{"formula": "AlLa2Pd", "sg": "No. 123", "xc": "r²SCAN", "interband ε2 (3 eV)": 11, "interband ε2 (5 eV)": 9.0}
{"formula": "CNi2RuZn", "sg": "No. 123", "xc": "r²SCAN", "absorption of a small sphere in water (400 to 700 nm) [μm²/μm³]": 20, "absorption of a small sphere in water (700 to 1350 nm) [μm²/μm³]": 4.0}
{"formula": "In6LaSn", "sg": "No. 65", "xc": "r²SCAN", "colour CIELAB (L*)": 91, "colour CIELAB (a*)": 1, "colour CIELAB (b*)": 3, "colour CIELAB (C*)": 3}
{"formula": "Sb2Te2Y5", "sg": "No. 64", "xc": "r2SCAN+rVV10", "mean Bader charge (Y) [e]": 1.46, "mean Bader charge (Sb) [e]": -1.94, "mean Bader charge (Te) [e]": -1.71}
{"formula": "B2CaHfO6", "sg": "No. 148", "xc": "r2SCAN shifted to the HSE06 gap", "refractive index at 589 nm (across c)": 1.80, "refractive index at 589 nm (along c)": 1.73}
{"formula": "BF3Fe3O3", "sg": "No. 176", "xc": "r2SCAN+U", "Neel temperature [K]": 29, "mean field temperature [K]": 49, "Curie Weiss temperature [K]": -45, "magnon bandwidth [meV]": 8.0, "fastest magnon speed [km/s]": 1.9, "slowest magnon speed [km/s]": 1.2}
{"formula": "YMnAlS4", "sg": "Imma", "xc": "r²SCAN", "gap slope with pressure [meV/GPa]": -30.5, "calculated gap slope with log volume [eV]": 2.43, "calculated least direct gap slope with log volume [eV]": 2.43, "log moment slope with log volume": 0.13, "hydrostatic bulk modulus [GPa]": 79.6}
{"formula": "Y2MgPd9", "sg": "P4/mmm", "xc": "r²SCAN", "remark": "metallic, and in good metals electrons carry most of the heat", "bulk over shear modulus": 2.93, "longitudinal sound speed [km/s]": 4.55, "transverse sound speed [km/s]": 2.20, "mean sound speed [km/s]": 2.48, "Debye temperature [K]": 289, "minimum lattice thermal conductivity [W/(m K)]": 0.77}
{"formula": "F3NaPb", "sg": "No. 161", "xc": "r²SCAN", "energy of formation [eV/atom]": -2.70}
{"formula": "La3Mg", "sg": "No. 12", "xc": "r²SCAN", "states at the Fermi level per eV per atom of its element (La 5d)": 1.02, "states at the Fermi level per eV per atom of its element (La 4f)": 0.11}
{"formula": "As2InPd7Sb2", "sg": "No. 139", "xc": "r²SCAN", "states at the Fermi level [per eV per atom]": 0.33}
{"formula": "B2CoO4", "sg": "No. 15", "xc": "HSE06", "sizes of the largest moments within atomic spheres (Co) [μB]": 2.64}